First-principles data

PET-OMat-S (machine-learned potential) predicts that the cobalt palladium silicide Co2PdSi2 (P4/mbm, #127) has an enthalpy of formation of -0.5 eV per atom.
GGA-PBEsol predicts that BiInO3 (Pcca) has an enthalpy of formation of -1.4 eV per atom.
RPA@r²SCAN predicts that calcium zirconium trioxide (R-3c, #167) has an enthalpy of formation of -3.5 eV per atom. Experiment gives CaZrO3 (perovskite, Pnma) a formation enthalpy of -1766.9 kJ/mol (298.15 K).
optPBE-vdW gives As4Te5 (P2_1/m, #11) an enthalpy of formation of 0.1 eV per atom.
PBEsol+D3(BJ) gives Ag2C2N2SSe (Pm, #6) (remark: doubtful: it includes the strain energy of another functional's geometry) an enthalpy of formation of 0.4 eV per atom.
MS-B86bl predicts that the manganese iridium oxide MnIrO4 (P2/m, #10) (remark: doubtful: it includes the strain energy of another functional's geometry) has an enthalpy of formation of -0.9 eV per atom.
RPA@r²SCAN gives Ti3Al2Cu (P-3m1) an enthalpy of formation of -0.2 eV per atom.
GGA-PBEsol gives Ni5CuSb2 (R-3m) (R-3m order with 50% unlike pairs) an enthalpy of formation of 0.0 eV per atom.
AM05 gives Ti3Co4 (I4/mmm) an enthalpy of formation of -0.2 eV per atom.
MS-B86bl predicts that Ni5Al4Ge (P4/mmm) has an enthalpy of formation of -0.6 eV per atom.
r²SCAN predicts that Pb2ScNbO6 (C2/m) has an enthalpy of formation of -2.6 eV per atom.
BEEF-vdW predicts that the Ru-Co-Cu-Ni compound Ru6Co6CuNi3 (Fmm2, #42) (remark: doubtful: it includes the strain energy of another functional's geometry) has an enthalpy of formation of 0.2 eV per atom.
rSCAN predicts that the niobium titanium oxide Nb3TiO8 (Pmmm, #47) (remark: doubtful: it includes the strain energy of another functional's geometry) has an enthalpy of formation of -3.0 eV per atom.
AM05 gives Ca2GeSe4 (Cmmm) (remark: doubtful: it includes the strain energy of another functional's geometry) an enthalpy of formation of -1.1 eV per atom.
GGA-PBEsol predicts that RuGaO3 (R-3) has an enthalpy of formation of -1.3 eV per atom.
PET-MAD-S 1.6 (machine-learned potential) gives the sodium lutetium rhodium antimonide NaLuRhSb (P4_222, #93) an enthalpy of formation of -0.5 eV per atom.
r²SCAN predicts that the rubidium potassium scandium sulfide RbKSc2S4 (P-6m2, #187) has an enthalpy of formation of -2.0 eV per atom.
HSE06+D3(BJ) predicts that AtHfN (Pmmn, #59) has an enthalpy of formation of -1.7 eV per atom.
SevenNet-0 (machine-learned potential) gives Sr4Si3O10 (I4/mmm) an enthalpy of formation of -2.8 eV per atom.
GGA-PBEsol gives NbCoSn (P-62m) an enthalpy of formation of -0.1 eV per atom.
HSE gives the Fe-Ir compound Fe3Ir5 (P2/m, #10) (remark: doubtful: it includes the strain energy of another functional's geometry) an enthalpy of formation of -0.1 eV per atom.
WC gives CuIn3S2Sb2 (P-4m2, #115) (remark: doubtful: it includes the strain energy of another functional's geometry) an enthalpy of formation of -0.2 eV per atom.
AM05 gives the lithium scandium lead oxide LiScPb2O6 (R3, #146) (remark: doubtful: it includes the strain energy of another functional's geometry) an enthalpy of formation of -1.8 eV per atom.
r²SCAN predicts that the V-Ni-Pd compound V2Ni5Pd5 (Pmmm, #47) has an enthalpy of formation of -0.1 eV per atom.
DFT-LDA predicts that the Pt-Co-Al compound PtCo3Al4 (Im-3m, #229) has an enthalpy of formation of -0.7 eV per atom.
SCAN predicts that Br3I3K2S (Fmm2, #42) has an enthalpy of formation of -0.9 eV per atom.
r²SCAN gives titanium(IV) carbide (P6_3/mmc, #194) an enthalpy of formation of -0.6 eV per atom. In experiments on TiC (Fm-3m), the formation enthalpy is -184.1 kJ/mol (298.15 K, oxygen bomb calorimetry).
HSE gives Al5BiN2P2 (I-4m2, #119) (remark: doubtful: it includes the strain energy of another functional's geometry) an enthalpy of formation of -0.5 eV per atom.
optB88-vdW predicts that SSeTa (R3m, #160) has an enthalpy of formation of -1.1 eV per atom.
r²SCAN+rVV10 gives the Ta-W-Nb-Co compound Ta2W6NbCo (Amm2, #38) an enthalpy of formation of 0.0 eV per atom.
GGA-PBEsol gives the sodium zinc aluminum selenide NaZn2AlSe4 (I-42m, #121) an enthalpy of formation of -0.8 eV per atom.
r²SCAN gives the silver gold aluminum oxide AgAu3Al4O8 (R-3m, #166) an enthalpy of formation of -2.1 eV per atom.